A (100) slab of Fe6AlAsN2 [I-42m] (5.2 Å thick film) was studied in r²SCAN (remark: doubtful: it includes the strain energy of another functional's geometry), where its surface energy equals 1.34 J/m².